Crystal	Symmetry	Case	Theory	Average distance from Pd to its 13 nearest neighbors [Å]
Co2NiPdSi4	P1	2 + 2 superlattice	r2SCAN	2.626